According to r²SCAN, Zn replacing Ge in Sr2Ir2GaGe [P4mm, No. 99] (1 out of 4) has a substitutional energy of 0.98 eV.
At the MS0 level, Bi replacing Sn in ζ-Cu10Sn3 [P63/m, No. 176] (1 out of 6) (remark: doubtful: it includes the strain energy of another functional's geometry) shows a substitutional energy of 1.17 eV.
According to GGA-PBEsol, Co replacing Ti in CdI2-type titanium ditelluride (1 out of 9) (remark: doubtful: it includes the strain energy of another functional's geometry) has a substitutional energy of 2.33 eV.
At the r2SCAN+rVV10 level, Fe replacing Cu in CuAu-type copper indium sulfide (1 out of 8) shows a substitutional energy of 0.66 eV.